| crystal | space group | method | result |
|---|---|---|---|
| Sr8N4S | F-43m | r²SCAN+rVV10 | main component Vzz of the EFG tensor at N -0.77 ×10²¹ V/m²; quadrupole asymmetry parameter for nitrogen 0.00; size of the N NMR quadrupolar coupling CQ 0.379 MHz; highest-frequency N NQR line 0.284 MHz; main component Vzz of the EFG tensor at S 0.00 ×10²¹ V/m² |
| Zr3Pt3ZnAl2 | Amm2 | r2SCAN meta-GGA | G 54.3 GPa; modulus of elasticity in tension 147 GPa; Poisson's coefficient ν 0.35; volumetric mass density 10.2 g/cm³; bulk modulus B 164 GPa; elastic anisotropy (universal index) 2.8 |
| NbCr3Ga2C2 | P3m1 | r2SCAN meta-GGA | calculated band gap 0.00 eV |
| Na2MnSe2 | Ibam | r²SCAN+rVV10 | size of the Mn NMR quadrupolar coupling CQ 13.5 MHz; highest-frequency Mn NQR line 3.97 MHz; main component Vzz of the EFG tensor at Se -7.65 ×10²¹ V/m²; quadrupole asymmetry parameter for selenium 0.50 |
| Hf2CoNi | Fm-3m | r2SCAN meta-GGA | reflectance at 450 nm 41 %; reflectance at 550 nm 47 %; reflectance at 633 nm 48 %; reflectance at 650 nm 49 % |
| La2Cu5Al5 | Pmmm | r2SCAN meta-GGA | DOS at the Fermi level 0.32 per eV per atom |
| KCuTe | P63/mmc | r²SCAN+rVV10 | size of the Cu NMR quadrupolar coupling CQ 49.0 MHz; highest-frequency Cu NQR line 24.5 MHz; main component Vzz of the EFG tensor at Te -13.0 ×10²¹ V/m²; quadrupole asymmetry parameter for tellurium 0.00 |
| CsNaBaBr4 | P21/m | r²SCAN+rVV10 | calculated band gap 4.53 eV |